DFT results

Rh(hfac)(CO)2* → Rh(CF3C(O)CC(CF3)O)(CO)2* + H* on Rh(211) at 5.6 CH3 per nm² precoverage (1.78 nm² cell, hfac: hexafluoroacetylacetonate) was studied in rev-vdW-DF2 (remark: this method missed its lab check on clean surfaces' barriers), where its activation barrier relative to the adsorbed reactant equals 1.00 eV, its ETS − E(gas-phase reactant) equals -0.87 eV and its transition-state energy relative to that on the clean surface, both referenced to the gas phase equals 1.76 eV.
Within optB88-vdW//rev-vdW-DF2, the reaction Ru(CH3)Cp(CO)2* → Ru(CH3)(CO)2* + (Cp)* on Ru(0001) precovered with 7.5 NH per nm² (simulation cell of 1.59 nm² in the surface plane) (remark: the same calculation in rev-vdW-DF2 missed its lab check on clean surfaces' barriers; the layer has a lower arrangement that the search missed; DFT didn't follow the whole path; an earlier saddle may be higher) is found to have an activation barrier relative to the adsorbed reactant of 1.71 eV and an ETS − E(gas-phase reactant) of -0.31 eV.
bond scission in CH3OH* to give CH3* and OH* on Mo(110) with a pre-existing CO adlayer of density 7.1 nm⁻² (simulation cell of 1.12 nm² in the surface plane) was studied in r2SCAN+rVV10//rev-vdW-DF2 (remark: the same calculation in rev-vdW-DF2 missed its lab check on clean surfaces' barriers; a lower path, on which other bonds change too, may exist), where its activation barrier relative to the adsorbed reactant equals 1.19 eV, its reverse barrier height, Eb,rev, from products at infinite separation on the surface equals 2.72 eV and its transition-state energy relative to that on the clean surface, both referenced to the gas phase equals -0.27 eV.
the elementary step HCHO* → HCO* + H* on PF3-covered Ir(111) with 2.9 preadsorbed PF3 per nm² (simulation cell of 1.03 nm² in the surface plane) was studied in rev-vdW-DF2 (remark: this method missed its lab check on clean surfaces' barriers; the saddle is mainly another motion than the bond's breaking), where its activation barrier relative to the adsorbed reactant equals 0.14 eV and its reverse barrier height, Eb,rev, from products at infinite separation on the surface equals 0.72 eV.